Computed values

We ran DFT-r2SCAN on orthorhombic BaCu₂GeS₄ in I222, #23 and found that its θ_D from the mean sound velocity is 193.3 K. We ran WC on hexagonal ordered Li₃As₀.₅Sb₀.₅ in P6̄m2, #187 and found that its θ_D from the mean sound velocity is 395.4 K. We ran DFT-r2SCAN on HgB4O7 in Cmcm and found that its θ_D from the mean sound velocity is 695.4 K. We ran DFT-PBEsol on rhombohedral MgPb₃S₃Se in R3m, #160 and found that its θ_D from the mean sound velocity is 239.6 K. When orthorhombic Mn₃Ga in Pmm2, #25 is calculated with MACE-MPA-0 (machine-learned potential), the θ_D from the mean sound velocity is 379.9 K. When orthorhombic Ta₅WMo₆ in Immm, #71 is calculated with DFT-r2SCAN, the θ_D from the mean sound velocity is 347.1 K. When cubic manganese monotelluride in F4̄3m, #216 is calculated with DFT (LDA) (remark: not the ground state), the θ_D from the mean sound velocity is 135.5 K. Experimentally, MnTe (hexagonal, P63/mmc) has a Debye temperature of 160 K. When AgNa4Cl5 in Immm (on the lattice of KNa4Cl5) is calculated with DFT-r2SCAN, the θ_D from the mean sound velocity is 236.2 K. When monoclinic Sb₂SSe₂ in Cc, #9 is calculated with DFT-r2SCAN (remark: doubtful: it relaxed to a cell whose proportions differ from the given one's by over 8%), the θ_D from the mean sound velocity is 119.7 K. When tetragonal LuFeSi in P4/nmm, #129 is calculated with DFT-r2SCAN, the θ_D from the mean sound velocity is 373.1 K. We ran DFT-r2SCAN on LaTiO3 in Imma (on the lattice of LaGaO3) and found that its θ_D from the mean sound velocity is 300.7 K. We ran DFT-PBEsol on trigonal BeCdHgTe₃ in P3m1, #156 and found that its θ_D from the mean sound velocity is 175.1 K. We ran DFT-HSE06 on monoclinic Sr₂Ca₃Pt₂ in C2/m, #12 and found that its θ_D from the mean sound velocity is 175.2 K. When TiTaFeIr in F-43m is calculated with DFT-r2SCAN, the θ_D from the mean sound velocity is 329.0 K. We ran DFT-PBEsol on monoclinic Zr₄N₃ in C2/m, #12 and found that its θ_D from the mean sound velocity is 556.8 K. We ran PET-OMAD-S (machine-learned potential) on monoclinic Sn₃Hg₃Se₂Te₄ in C2/m, #12 (C2/m order with 50% unlike pairs) and found that its θ_D from the mean sound velocity is 146.5 K. We ran DFT-PBEsol on tetragonal Pt₃In in I4/mmm, #139 and found that its θ_D from the mean sound velocity is 234.7 K. In the lab, Pt3In (Cu3Au type, Pm-3m) shows a Debye temperature of 272 K (calorimetric, extrapolated to 0 K). We ran DFT-PBEsol on Pd3Cu3Sn2 in Pmmm (on the lattice of Ni3Cu3Sn2) and found that its θ_D from the mean sound velocity is 350.7 K. When rhombohedral InScO₃ in R3m, #160 is calculated with DFT-PBEsol, the θ_D from the mean sound velocity is 468.4 K. When monoclinic GaAlBP₃ in Cm, #8 is calculated with PET-OMAD-S (machine-learned potential), the θ_D from the mean sound velocity is 546.2 K. We ran DFT-r2SCAN on hexagonal ordered Cs₂RbSb₀.₅P₀.₅ in P6̄m2, #187 and found that its θ_D from the mean sound velocity is 104.7 K. When orthorhombic HfTa₂Ir₃Zn₆ in Cmm2, #35 is calculated with DFT-PBEsol, the θ_D from the mean sound velocity is 274.8 K. We ran DFT-PBEsol on tetragonal Pb₄MgS₅ in I4, #79 and found that its θ_D from the mean sound velocity is 235.2 K. We ran DFT-PBEsol on tetragonal AgPbSeF in P4/nmm, #129 and found that its θ_D from the mean sound velocity is 207.7 K.